Crystal  Space group  System  Method  Remark  Result
tetragonal intermetallic RhPdZnGa  P4mm  (110) surface plane, 6.4 Å film  HSE06 hybrid DFT  -  N(E) within ~0.2 eV of E_F 0.256 states/eV per atom
monoclinic Sc4SbTeS3  Cm  -  r2SCAN meta-GGA  -  mean interatomic distance between tellurium and its 4 nearest neighbouring atoms 2.885 Å; mean interatomic distance between sulfur and its 4 nearest neighbouring atoms 2.626 Å
tetragonal intermetallic BaIn6Al2  P4/mmm  -  rev-vdW-DF2  -  N(E) within ~0.4 eV of E_F 0.520 states/eV per atom
hexagonal calcium platinum phosphide CaPtP  P63/mmc  (11-20) surface plane, 6.0 Å film  DFT (PBEsol)  -  N(E) within ~0.2 eV of E_F 1.037 states/eV per atom
hexagonal yttrium copper silicide YCuSi  P63/mmc  La(Y), 1 in 8  r2SCAN meta-GGA  -  substitution energy 0.39 eV
tetragonal intermetallic SrAg2Al2  I4/mmm  (100) surface plane, 4.3 Å film  rev-vdW-DF2  doubtful  N(E) within ~0.2 eV of E_F 0.726 states/eV per atom
tetragonal intermetallic AuAg2Sn  I-4m2  Cu(Au), 1 in 8  r2SCAN meta-GGA  -  substitution energy 0.57 eV
rhombohedral indium gallium zinc oxide InGaZnO4  R3m  Ir(In), 1 in 7  vdW-DF3-opt1  -  substitution energy 2.91 eV